Calculated properties

| formula | case | theory | remark | result |
|---|---|---|---|---|
| Mo(110), with half a layer of O in threefold hollows (2×1) | reaction HfCp(NMe2)3 → Hf(C5H5)(NMe2)2* + NMe2* (HfCp(NMe2)3 = (cyclopentadienyl)tris(dimethylamido)hafnium), 1.12 nm² cell | r²SCAN+rVV10 | not checked against measurements | E(adsorbed products) − E(separated reactants), with the surface annealed -2.61 eV |
| amorphous Ta2O5 with 4.7 OH per nm², carrying the product of Ru(chd)(CO)3 → Ru(chd)(CO)2* + CO | reaction Ru(chd)(CO)2* + H2 → Ru(chd)(CO)2(H2) (which leaves the surface), 1.27 nm² cell, gas at 10 Pa | transition-state theory on optB88-vdW//r²SCAN+rVV10 | not checked against measurements; one patch of a glass that a learned potential made; the precursor's own reaction is doubtful; the slab has a lower form | −kB d ln k_des/d(1/T) of the gaseous product at 250 °C 0.98 eV; log10 of the first-order rate constant for desorption of the gaseous product in s⁻¹ at 250 °C 8.4 |
| bare W(110) slab | reaction Hf(NMe2)4 → C8H23HfN4* + H* (by C-H scission; Hf(NMe2)4 = tetrakis(dimethylamido)hafnium) at a full inhibitor layer of benzoic acid (bound by PhCOOH → C7H5O2* + ½ H2; 2.0 per nm²), less one molecule per cell,, 1.48 nm² supercell | optB88-vdW//r²SCAN+rVV10 | not checked against measurements | transition-state level, with the zero of energy at the separated reactants -1.34 eV; activation barrier relative to the adsorbed state 0.34 eV; shift of the transition-state energy by the inhibitor, inhibited less uninhibited surface, each at its best site 1.58 eV; reaction energy to the adsorbed products, relative to the separated reactants -1.83 eV |
| bare TiC(100) | reaction MoOCl4 → MoOCl3* + Cl*, 1.21 nm² cell, gas at 10 Pa | transition-state theory on optB88-vdW//r²SCAN+rVV10 | r2SCAN+rVV10 missed its lab check on sticking probabilities; the product can fall back, so it assumes a further step that takes 1 s | base-10 logarithm of the per-site net rate in s⁻¹ at 150 °C, assuming no competing reactions 2.1; base-10 logarithm of the per-site net rate in s⁻¹ at 250 °C, assuming no competing reactions 1.7; base-10 logarithm of the per-site net rate in s⁻¹ at 350 °C, assuming no competing reactions 1.5; base-10 logarithm of the per-site net rate in s⁻¹ at 450 °C, assuming no competing reactions 1.3 |
| model native oxide of Cu: Cu2O(100), bridging OH coverage 5.6 per nm² | reaction Si(nPr)(OMe)3 → Si(nPr)(OMe)2* + OMe* (with one of the surface's OH pulled off it and onto the Si in the product's settled form, so that the unit has no bond to the surface; Si(nPr)(OMe)3 = trimethoxy(propyl)silane), 1.43 nm² periodic slab, gas held at 10 Pa | transition-state theory on rev-vdW-DF2//r²SCAN+rVV10 | this method missed its lab check on sticking probabilities; a lower path may exist; a product has no bond to the surface, and might desorb; the product can fall back, so it assumes a further step that takes 1 s; with estimated vibrations | base-10 logarithm of the per-site net rate in s⁻¹ at 150 °C, assuming no competing reactions -8.4; base-10 logarithm of the per-site net rate in s⁻¹ at 250 °C, assuming no competing reactions -8.2; base-10 logarithm of the per-site net rate in s⁻¹ at 350 °C, assuming no competing reactions -9.6; base-10 logarithm of the per-site net rate in s⁻¹ at 450 °C, assuming no competing reactions -10.7 |
| NH-terminated TiN(111) (a full NH monolayer on the sites of the next N layer) | tricarbonyl(2,3-dimethylbutadiene)ruthenium adsorbed, 0.93 nm² periodic slab, gas held at 10 Pa | transition-state theory on rev-vdW-DF2//r²SCAN+rVV10 | not checked against measurements | log10 θeq of the intact molecule at 250 °C, neglecting reactions -9.7 |
| amorphous SiO2 with 4.1 OH/nm² | reaction AlH3(NMe3) → AlH3* + NMe3 (AlH3(NMe3) = trihydrido(trimethylamine)aluminium), 1.45 nm² supercell | ωB97M-V//r²SCAN+rVV10 | not checked against measurements; one patch of a glass that a learned potential made; the slab has a lower form | reaction energy to the adsorbed products, relative to the separated reactants -0.33 eV; ΔE, separated reactants → separated products 0.30 eV; reaction energy for desorption of the gaseous product 0.63 eV |
| bare Ru(0001) slab | reaction [C5H8N]* + Hf(NMe2)4 → NMe2* + [C5H8N]Hf(NMe2)3* (Hf(NMe2)4 = tetrakis(dimethylamido)hafnium) at a full inhibitor layer of pentanenitrile (bound by BuCN → C5H8N* + ½ H2; 2.5 per nm²), 1.57 nm² periodic slab, gas held at 10 Pa | transition-state theory on rev-vdW-DF2//r²SCAN+rVV10 | not checked against measurements; a structure isn't fully relaxed; from a constrained structure, not a true saddle; with estimated vibrations | common logarithm of the forward reaction rate coefficient (per second, from the adsorbed state) at 250 °C -11.5 |
| amorphous Al2O3 with 7.2 OH/nm² | reaction O-H* + Ru(acac)2(CO)2 → O-Ru(acac)(CO)2* + Hacac (Ru(acac)2(CO)2 = bis(acetylacetonato)dicarbonylruthenium), 2.22 nm² periodic slab, gas held at 10 Pa | transition-state theory on ωB97M-V//r²SCAN+rVV10 | not checked against measurements; one patch of a glass that a learned potential made; the slab has a lower form | −kB d ln k_des/d(1/T) of the gaseous product at 250 °C 1.52 eV; log10 of the first-order rate constant for desorption of the gaseous product in s⁻¹ at 250 °C 4.3 |
| amorphous Si3N4 with 4.3 NH2 and 4.3 NH per nm² | reaction [C6H5O]* + MoCl5 → Cl* + [C6H5O]MoCl4 at a full inhibitor layer of phenol (bound by phenol → C6H5O* + H*; 1.7 per nm²), less one molecule per cell,, 1.16 nm² cell | r²SCAN+rVV10 | not checked against measurements; from a constrained structure, not a true saddle; its edge-sharing tetrahedra may be unusually reactive; one patch of a glass that a learned potential made; the slab has a lower form | transition-state level, with the zero of energy at the separated reactants 0.90 eV |
| Si0.5Ge0.5(100) with OH on each dimer's Si and H on its Ge, on alternate sides of the row | reaction O-H* + HfCl4 → O-HfCl3* + HCl at a full inhibitor layer of (dimethylamino)trimethylsilane (bound by SiMe3(NMe2) + H* → SiC3H9* + C2H7N; 3.3 per nm²), less one molecule per cell,, 1.22 nm² periodic slab, gas held at 10 Pa | transition-state theory on r²SCAN+rVV10 | not checked against measurements; one random arrangement of the alloy; with estimated vibrations | Arrhenius activation energy for reaction from the adsorbed state (250 °C) 0.82 eV; log10 A (s⁻¹), reaction from the adsorbed state, 250 °C 13.1; common logarithm of the forward reaction rate coefficient (per second, from the adsorbed state) at 250 °C 5.2; base-10 logarithm of the reverse rate coefficient in s⁻¹ at 250 °C 11.1; log10 of the reactive sticking probability at 250 °C -2.1 |
| bare NiSi(010), in the setting Pnma, whose b is the shortest axis | reaction Hf(NMe2)4 → Hf(NMe2)3* + NMe2* (Hf(NMe2)4 = tetrakis(dimethylamido)hafnium) at a full inhibitor layer of aniline (bound by aniline → C6H6N* + H*; 2.7 per nm²), less one molecule per cell,, 1.13 nm² cell | optB88-vdW//r²SCAN+rVV10 | not checked against measurements; an unconfirmed saddle; the slab has a lower form | transition-state level, with the zero of energy at the separated reactants -0.53 eV; activation barrier relative to the adsorbed state 0.82 eV; shift of the transition-state energy by the inhibitor, inhibited less uninhibited surface, each at its best site 1.47 eV |
| amine-functionalized monoclinic HfO2(001) bearing 3.8 bridging NH2 and 3.8 bridging OH groups per square nanometer | reaction N-H* + Hf(NMe2)4 → N-Hf(NMe2)3* + HNMe2 (Hf(NMe2)4 = tetrakis(dimethylamido)hafnium), 1.06 nm² periodic slab, gas held at 10 Pa | transition-state theory on rev-vdW-DF2//r²SCAN+rVV10 | this method missed its lab check on sticking probabilities; crowded by its periodic images; the slab has a lower form; with estimated vibrations | base-10 logarithm of the per-site net rate in s⁻¹ at 150 °C, assuming no competing reactions -1.6; base-10 logarithm of the per-site net rate in s⁻¹ at 250 °C, assuming no competing reactions -2.5; base-10 logarithm of the per-site net rate in s⁻¹ at 350 °C, assuming no competing reactions -3.0; base-10 logarithm of the per-site net rate in s⁻¹ at 450 °C, assuming no competing reactions -3.4 |
| H/Si(100)-(2×1) at one H per dimer atom | H2 adsorbed on a full inhibitor layer of butylphosphonic acid (bound by BuPO3H2 + H* → PC4H10O3* + H2; 5.1 per nm²), 1.18 nm² periodic slab, gas held at 10 Pa | transition-state theory on optB88-vdW//r²SCAN+rVV10 | r2SCAN+rVV10 missed its lab check on layers' densities and losses | log10 θeq of the intact molecule at 250 °C, neglecting reactions -6.8 |
| bare Cu(111) | reaction Ru(PhEt)(Et-chd) → C16H21Ru* + H* (by C-H scission; Ru(PhEt)(Et-chd) = (1-ethyl-1,4-cyclohexadiene)(ethylbenzene)ruthenium), 1.48 nm² cell, gas at 10 Pa | transition-state theory on r²SCAN+rVV10 | this method missed its lab check on sticking probabilities; a lower path may exist; assumes that the H is carried off; with estimated vibrations | base-10 logarithm of the per-site net rate in s⁻¹ at 150 °C, assuming no competing reactions -1.0; base-10 logarithm of the per-site net rate in s⁻¹ at 250 °C, assuming no competing reactions 0.0; base-10 logarithm of the per-site net rate in s⁻¹ at 350 °C, assuming no competing reactions -0.2; base-10 logarithm of the per-site net rate in s⁻¹ at 450 °C, assuming no competing reactions -0.3 |
| OH/4H-SiC(0001) (one OH on every first-layer Si) | reaction O-H* + RuCp2 → O-Ru(C5H5)* + CpH (RuCp2 = bis(cyclopentadienyl)ruthenium), 0.98 nm² periodic slab, gas held at 10 Pa | transition-state theory on optB88-vdW//r²SCAN+rVV10 | r2SCAN+rVV10 missed its lab check on sticking probabilities; a lower path may exist; on the hexagonally stacked one of this polytype's two terraces | base-10 logarithm of the per-site net rate in s⁻¹ at 150 °C, assuming no competing reactions -25.3; base-10 logarithm of the per-site net rate in s⁻¹ at 250 °C, assuming no competing reactions -20.4; base-10 logarithm of the per-site net rate in s⁻¹ at 350 °C, assuming no competing reactions -17.1; base-10 logarithm of the per-site net rate in s⁻¹ at 450 °C, assuming no competing reactions -14.7 |